Simulation summary

CuLaSrO4 (#65) by DFT-r2SCAN → lattice constant a 5.419 Å, lattice constant b 12.60 Å, lattice constant c 5.405 Å, density 6.373 g/cm³, mean distance to the nearest neighbour 2.114 Å, shortest distance from La to its first shell of neighbours 2.341 Å
aluminum nitride (AlN), -2.25% uniaxial strain along [11-20], other dimensions held by DFT-PBE → mean distance to the nearest neighbour 1.883 Å, shortest distance from Al to its first shell of neighbours 1.883 Å, longest distance from Al to its first shell of neighbours 1.904 Å